With r²SCAN, we obtain for the (001) face of Eu-Ga compound EuGa (space group C2/m) (5.2 Å thick) a total magnetic moment per atom of 3.60 Bohr magnetons per atom.
With HSE06+D3(BJ), we obtain for a sheet of VTe2 (space group R3m) (1 layer) a total magnetic moment per atom of 0.33 Bohr magnetons per atom.
Calculations on a nanosheet of OsNaOCl₄ (space group C2/m) (thickness 1 layer) with HSE06+D3(BJ) (remark: doubtful) yield a total magnetic moment per atom of 0.20 Bohr magnetons per atom.
With HSE, we obtain for MnCrIr6 (space group P-6m2) a total magnetic moment per atom of 0.54 Bohr magnetons per atom.
Calculations on the (101̄0) face of Cr-Rh compound CrRh₂ (space group P6̄2m) (6.1 Å thick) with GGA-PBEsol yield a total magnetic moment per atom of 0.47 Bohr magnetons per atom.
Calculations on the (100) face of calcium nickel oxide (CaNiO₃) (space group I4/mcm) (5.0 Å thick) with vdW-DF2 yield a total magnetic moment per atom of 0.00 Bohr magnetons per atom.
With MS-B86bl, we obtain for MnC₂O₆ (space group R3̄) a total magnetic moment per atom of 0.33 Bohr magnetons per atom.
Calculations on the (110) surface of Fe4Pt3Ni (space group P4/mmm) (5.6 Å film) with LDA yield a total magnetic moment per atom of 1.73 Bohr magnetons per atom.
Calculations on a film, in (100) orientation, of Mn-Co-Ni compound MnCo₄Ni₄ (film thickness ~11 Å, plane indexed on the ordered lattice, Fe replacing the outermost Ni atoms) with HSE yield a total magnetic moment per atom of 2.01 Bohr magnetons per atom.
Calculations on Ni6AlCu (space group C2/m) with HSE yield a total magnetic moment per atom of 0.53 Bohr magnetons per atom.
Calculations on the (112̄0) face of Ru-Co compound Ru₅Co₂ (space group R3̄m) (6.6 Å thick) with r²SCAN yield a total magnetic moment per atom of 0.52 Bohr magnetons per atom.
With r²SCAN+D3(BJ), we obtain for magnesium vanadium chloride (MgV₂Cl₆) (space group C2/m) (remark: not the ground state) a total magnetic moment per atom of 0.67 Bohr magnetons per atom.
Calculations on the (001) face of lanthanum iron silicide (LaFeSi₂) (space group Cmcm) (4.0 Å thick) with HSE12s yield a total magnetic moment per atom of 0.75 Bohr magnetons per atom.
Calculations on tungsten hafnium titanium sulfide (WHfTiS₆) (space group P312) with GGA-PBEsol yield a total magnetic moment per atom of 0.12 Bohr magnetons per atom.
Calculations on plutonium triiodide (space group Cmcm) with HSE06+D3(BJ) yield a total magnetic moment per atom of 1.25 Bohr magnetons per atom.
With HSEsol, we obtain for the (112̄0) face of Fe-Pt compound FePt₂ (space group P6₃/mmc) (8.6 Å thick) a total magnetic moment per atom of 1.41 Bohr magnetons per atom.
Calculations on the (100) face of Hf-Ni compound HfNi₈ (space group I4/mmm) (7.6 Å thick) with r²SCAN yield a total magnetic moment per atom of 0.45 Bohr magnetons per atom.
Calculations on lanthanum samarium nitride (LaSm₃N₄) (space group Pm3̄m) with HISS yield a total magnetic moment per atom of 1.88 Bohr magnetons per atom.
Calculations on the (100) NpOSe surface (space group P4/nmm) (9.5 Å thick) with SOGGA yield a total magnetic moment per atom of 1.00 Bohr magnetons per atom.
With r²SCAN, we obtain for the (100) face of Mn-Co-Ni compound Mn₄Co₃Ni (space group I4/mmm) (6.0 Å thick) a total magnetic moment per atom of 2.61 Bohr magnetons per atom.
With r²SCAN, we obtain for the Mn-Fe-Ni compound MnFe₂Ni₂ (space group C2/m) a total magnetic moment per atom of 2.10 Bohr magnetons per atom.
Calculations on the Ti-Mn-Ru-Al compound TiMnRuAl (space group F4̄3m) with PBEsol+SOC yield a total magnetic moment per atom of 0.48 Bohr magnetons per atom.
With r²SCAN, we obtain for strontium ruthenium nickel oxide (SrRuNiO₆) (space group P312) a total magnetic moment per atom of 0.22 Bohr magnetons per atom.
With GGA-PBEsol, we obtain for barium manganese oxide (Ba₂MnO₄) (space group I4/mmm) (remark: not the ground state) a total magnetic moment per atom of 0.43 Bohr magnetons per atom.